First-principles data

At the r2SCAN-L level, TiRu3RhAl3 (P4mm) (remark: doubtful: it includes the strain energy of another functional's geometry) shows a formation energy of -0.80 eV/atom.
According to r2SCAN+rVV10, Au substituting for Ag in MgAgSn (I4/mmm) (1 in 10) has a density of states within about 0.4 eV of the Fermi level of 0.334 states/eV per atom.
According to rev-vdW-DF2, the In_Pd defect in BaPdNiGa (R3m) (1 in 8) has a density of states within about 0.4 eV of the Fermi level of 0.600 states/eV per atom.
At the HSE12 level, the Ge_Mn⁰ defect in Y3Mn2Ge7 (P2/m) (24-atom cell) shows a density of states within about 0.4 eV of the Fermi level of 0.332 states/eV per atom.
At the PBEsol level, the (101) CsRh2As2 surface (I4/mmm) (11.5 Å film) shows a calculated band gap of 0.00 eV.
According to HLE16, the Ga_Zn defect (site 1 of 2) in CdZn4O5 (I-4m2) (1 in 20) has a calculated widest gap near the Fermi level of 2.164 eV and a calculated gap between filled and empty levels of 0.000 eV.
At the PBEsol level, Sn substituting for Ta in Ta2GaC MAX phase (P63/mmc) (1 in 16) shows a density of states within about 0.4 eV of the Fermi level of 0.368 states/eV per atom.
According to vdW-DF-cx, the (11-20) IrNi2Sb6 surface (P-31m) (13.3 Å film) has a work function of 4.60 eV.